DFT results

## monoclinic CoPdNi$_4$ (C2/m)
PET-OMat-S (machine-learned potential) results
remark: without LO-TO splitting
highest zone-center phonon frequency: 278 cm-1

## tetragonal PbZn$_4$Se$_2$Te$_3$ (I$\bar{4}$m2)
PET-OMat-S (machine-learned potential) results
remark: without LO-TO splitting
highest zone-center phonon frequency: 202 cm-1

## monoclinic C$_2$H$_6$Zn (P2$_1$/c)
HSE06+D3 results
remark: without LO-TO splitting
highest zone-center phonon frequency: 3123 cm-1

## cubic Zr$_5$SnN$_8$ (F$\bar{4}$3m)
PET-OMAD-S (machine-learned potential) results
remark: without LO-TO splitting
highest zone-center phonon frequency: 763 cm-1

## hexagonal Pd$_2$Si$_3$ (P6$_3$/mmc)
DFT-HSE06 results
remark: without LO-TO splitting
highest zone-center phonon frequency: 337 cm-1

## tetragonal ZrTiCoSi$_2$ (I$\bar{4}$m2)
SevenNet-l3i5 (machine-learned potential) results
remark: without LO-TO splitting
highest zone-center phonon frequency: 449 cm-1

## tetragonal CaLuSeS (P4mm)
SevenNet-0 (machine-learned potential) results
remark: without LO-TO splitting
highest zone-center phonon frequency: 279 cm-1

## tetragonal ordered CoIr$_2$Ga$_{0.5}$Al$_{0.5}$ (P4/mmm)
MACE-MPA-0 (machine-learned potential) results
remark: without LO-TO splitting
highest zone-center phonon frequency: 307 cm-1